DFT results

sodium zinc arsenate (NaZnAsO4) in I-4, (100)-oriented surface, thickness t = 5.1 Å | HSE06 | ionization energy 7.17 eV
ZrSnS3Se in Cm, sheet, 2 layers | rev-vdW-DF2 (remark: doubtful: the smearing may have much effect on the result) | ionization energy 6.36 eV